Calculated properties

Formula & Case & Theory & Remark & Result \\
\hline
interstitial H in amorphous In-Al oxide (In:Al = 2:1) & charge -1, as a hydroxyl whose O is bonded to In at 2.16 Å, In at 2.18 Å, with the next O 2.24 Å from H & r²SCAN & a learned potential made the glass; this method's wavenumbers just missed their lab check & harmonic ν(O-H) 3592 cm-1; R_O-H 0.972 angstrom; Q_B(H) 0.56 e \\
wurtzite-type Zn0.67Mg0.33O containing Si at 4.17% of cation sites and charge-balancing cation vacancies at 4.17% of cation sites & stress-free, one quasi-random Zn28Mg16Si2O48 cell, single domain & r²SCAN & not checked against measurements & elastic stiffness constant C11 185 GPa; elastic stiffness constant C12 104 GPa; elastic stiffness constant C13 88 GPa; elastic stiffness constant C33 163 GPa; elastic stiffness constant C44 42 GPa \\